Computed values

## AsV [I4₁md, tetragonal]
DFT-r2SCAN results
V–As nearest-neighbor distance: 2.50 Å

## Ba₃Ga₂Pd [C2/c, monoclinic]
DFT-r2SCAN results
Ga 4p orbital occupancy per atom: 2.9
occupied Ga 4p band center relative to the Fermi level: -1.54 eV

## Al₅HfIr₆ [Immm, orthorhombic]
DFT-r2SCAN results
compression modulus: 242 GPa

## Sn3PSe2 [I4/mmm]
r2SCAN+rVV10 results
electric field gradient Vzz at P: -1.57 ×10²¹ V/m²
EFG asymmetry parameter η at the P site: 0.00
electric field gradient Vzz at Se: -4.33 ×10²¹ V/m²
EFG asymmetry parameter η at the Se site: 0.00

## Pd8AlP2 [C2/m]
DFT-r2SCAN results
mean net atomic charge of Pd from Bader analysis: -0.23 e
mean net atomic charge of Al from Bader analysis: 1.69 e
mean net atomic charge of P from Bader analysis: 0.07 e

## Tl(NO3)3·3H2O [R-3]
r2SCAN+rVV10 results
E_above_hull: 0.0 meV per atom
crystal binding energy relative to isolated atoms: 3.66 eV/atom
ρ: 3.52 g/cm³
formation energy E_f calculated with spin–orbit coupling (SOC): -0.700 eV/atom

## Pd4Ag3Ga [I4/mmm]
DFT-r2SCAN results
Pd 4d contribution to N(EF) in states per eV per Pd atom: 0.16
Ag 4d contribution to N(EF) in states per eV per Ag atom: 0.053
Ga 4s contribution to N(EF) in states per eV per Ga atom: 0.079
Ga 4p contribution to N(EF) in states per eV per Ga atom: 0.33

## Ag₈Au₂Ga [C2/m, monoclinic]
DFT-r2SCAN results
volume per atom: 17.2 Å^3/atom

## Cr₅Sb₄ [I4/m, tetragonal]
DFT-r2SCAN results
Bader volume averaged over Cr sites: 13.4 Å³
Bader volume averaged over Sb sites: 30.1 Å³

## AlCa₂CuO₅ [Ima2, orthorhombic]
DFT-HSE06 results
calculated bandgap energy: 1.27 eV

## BaAuNpTe3 [Cmcm]
r2SCAN+rVV10 results
Au–Te nearest-neighbor distance: 2.77 Å
Np–Te nearest-neighbor distance: 3.12 Å
Ba–Te nearest-neighbor distance: 3.47 Å

## spinel Al₂HgS₄
r2SCAN shifted to the HSE06 gap results
direct-transition absorption coefficient α(589 nm): 0.00 per μm
η_max of an ideal 0.5 μm thick solar cell (direct transitions only): 13.9 %